Calculated properties

crystal, system, method, remark, trap depth E_c − E_t (0/-) [eV], trap depth E_c − E_t (-/2-) [eV], trap level E_t − E_v (0/2-) [eV], trap level E_t − E_v (0/-) [eV], trap level E_t − E_v (-/2-) [eV]
interstitial O in amorphous InGaZnO4 of low density (5.53 g/cm³), "at a site where it rests at charge 0 as a peroxide ion, with O bonded to Zn at 2.09 Å, In at 2.12 Å, and O bonded to Zn at 2.14 Å, In at 2.15 Å", HSE06 (relaxed in HSE06), "a learned potential made the glass; not checked against measurements, and a related check on crystals missed; one site in one model", 1.16, 1.76, 1.15, 1.45, 0.85